Simulation summary

[TASK on r2SCAN geometries] α-Ga₂O₃ (R-3c) containing 2.6×10²¹ cm⁻³ substitutional Zr on Ga sites (6.25% site fraction), periodic neutral impurities, r2SCAN lattice of the undoped host, spin-orbit coupling neglected (remark: not checked against measurements; dopant states pin the Fermi level, so the carrier count is an estimate): centroid of the lowest Zr d-derived conduction-band level above the VBM = 6.42 eV, lowest Zr d level in the CB, bottom relative to E_VBM = 6.31 eV, E_top of the lowest Zr d level in the CB above Ev = 6.46 eV, percent occupancy of the lowest Zr d resonant level in the conduction band = 6 %, percentage of the lowest Zr d level in the conduction band residing on Zr = 65 %